gaseous HfCl2(NEt2), name: dichloro(diethylamido)hafnium | ωB97X-D3(BJ) | shortest center-to-ligand Hf-Cl distance: 2.351 Å | maximum centre-to-ligand Hf–Cl distance: 2.363 Å | d(Hf–N): 1.996 Å | θ_Cl-Hf-Cl: 122 degrees | minimum Cl-Hf-N angle: 117 degrees | largest ∠Cl–Hf–N: 120 degrees
homogeneous gas reaction VOCl3 + SiH3 → VOCl2 + SiH3Cl (abstraction route) | CCSD(T)//ωB97X-D3(BJ) (remark: the same calculation in ωB97M-V missed its lab check on transition metals' reaction enthalpies) | heat of reaction ΔH at 298 K: -136.8 kJ mol⁻¹
halite-type AlN with gallium replacing 83.3% of the host cations, stress-free, one quasi-random Ga40Al8N48 cell | GGA-PBEsol | a-axis lattice parameter: 4.193 Å
rutile TiO2 with 2 Al for Ti and 1 O vacancy in 16 formula units, lowest arrangement found, (101) film strained 50% of the way to the lattice of IrO2, space group Cm | r2SCAN+rVV10 (remark: not checked against measurements; the rutile cell can't hold a distortion that may lower it; functionals give different space groups; for one orientation of the dopants) | average length of the bonds to aluminum: 1.900 Å | min. Al bond length: 1.865 Å | effective coordination number of Al: 5.9 | maximum displacement d_max of Al from its ideal site: 0.07 Å | average length of the bonds to titanium: 1.935 Å | min. Ti bond length: 1.754 Å
pristine surface of amorphous InGaZnO4, surface O atom (bonded to Ga and In, and to Zn of the adsorbate; 0.1 Å below the adsorbate-free surface's top heavy atom) beside intact adsorbed ZnCl2, coverage 0.86 per nm² | r2SCAN+rVV10 (remark: one small patch, and a learned potential made the glass) | O-Ga bond distance: 1.82 Å | O-In bond distance: 2.11 Å | surface–adsorbate O–Zn bond length: 1.91 Å
SiO2 on Si0.75Ge0.25(110) strained to Si, O atom (bonded to 2 Si at 1.62 to 1.63 Å with an angle of 131°; 5.9 Å into the amorphous SiO2 from the interface) in a stack | r2SCAN ΔSCF on HSE06 geometries (remark: atoms' shifts narrowly missed their lab check; one small model of the interface) | O 1s BE shift (reference: mean peak position inside the amorphous SiO2 film): 0.06 eV
gas-phase dissociative electron attachment e⁻ + BH(NEt2) → B(NEt2) + H⁻ | CCSD(T)//ωB97X-D3(BJ) (remark: not checked against measurements) | minimum energy thermochemically required for the reaction at 0 K: 2.17 eV
the gas-phase dissociative electron attachment e⁻ + CuF2 → CuF + F⁻ | CCSD(T)//ωB97X-D3(BJ) (remark: not checked against measurements) | minimum energy thermochemically required for the reaction at 0 K: 0.44 eV
reactant complex of the gas-phase ligand exchange Si(CH3)3(N(CH3)2) + SiH2Cl2 → SiCl(CH3)3 + SiH2ClN(CH3)2, singlet | ωB97X-D3(BJ) | r_Si–N (bond cleaved in the reaction): 1.80 Å | Mayer bond order (MBO) of the Si–N bond cleaved during the reaction: 0.84 | r_Si–Cl (bond cleaved in the reaction): 2.07 Å | Mayer bond order (MBO) of the Si–Cl bond cleaved during the reaction: 1.07 | d(Si–Cl) for the bond formed by the reaction: 3.50 Å | Mayer bond order for the silicon–chlorine bond established in the course of the reaction: 0.03
an isolated pair of neutral H and Ti atoms, lowest electronic state found, the interaction energy over the bare nuclei's repulsion | scalar-relativistic r2SCAN (remark: not checked against measurements; r2SCAN's free Ti atom has a configuration that isn't the lowest in CCSD(T)) | screening function χ at an internuclear separation of 0.35 Å: 0.199 | screening function χ at an internuclear separation of 0.4 Å: 0.162 | screening function χ at an internuclear separation of 0.45 Å: 0.132 | screening function χ at an internuclear separation of 0.5 Å: 0.108 | screening function χ at an internuclear separation of 0.6 Å: 0.0736 | screening function χ at an internuclear separation of 0.7 Å: 0.0514
amorphous InGaZnO_x (In/Ga/Zn molar ratio 3/1/2), Zn atom (bonded to 4 O at 1.93 to 2.14 Å), defect-free, quenched sample 6 | LAK on r2SCAN geometries (remark: such values missed their lab check; a learned potential made the glass) | ⁶⁷Zn NQCC (C_Q): 30.9 MHz
corundum-type gallium oxide, Na at the Ga position | HSE (remark: a charge may not be stable) | FWHM at 300 K of the luminescence from electron capture by a centre of charge -1: 0.74 eV
single W atom adsorbed on Ru(0001) at a biaxial strain of −1.5% | r2SCAN+rVV10 | adatom–Ru bond length (shortest) at the most stable site: 2.33 Å | height above the topmost atom of the clean surface at the most stable adsorption site: 1.77 Å | atoms-in-molecules (AIM) charge at the lowest-energy site: 0.51 e | abs(ms) of the adatom from Hirshfeld partitioning, lowest-energy adsorption site: 0.00 μB | ΔE_hcp-fcc: -0.487 eV
electron-impact ion-pair formation from gas-phase BH2(CF3) yielding BH2⁺ and CF3⁻ | ωB97M-V//ωB97X-D3(BJ) (remark: not checked against measurements) | minimum energy thermochemically required for the reaction at 0 K: 10.82 eV
perovskite-type SrTiO3 in which calcium replaces 4 of the strontium atoms in 8 formula units, one quasi-random cell, (001) film at -3% biaxial strain, space group P42mc | GGA-PBEsol (remark: not checked against measurements; for one orientation of the dopants) | mean in-plane stress (positive for tension): -5.3 GPa
tetragonal tungsten disilicide (I4/mmm, tetragonal), r2SCAN structure | r2SCAN+SOC | areal ballistic conductance for transport normal to the (001) plane: 0.133 ×10¹⁵ S/m² | areal ballistic conductance for transport normal to the (100) plane: 0.125 ×10¹⁵ S/m² | areal ballistic conductance for transport normal to the (110) plane: 0.127 ×10¹⁵ S/m² | areal ballistic conductance for transport normal to the (101) plane: 0.141 ×10¹⁵ S/m² | areal ballistic conductance for transport normal to the (111) plane: 0.135 ×10¹⁵ S/m²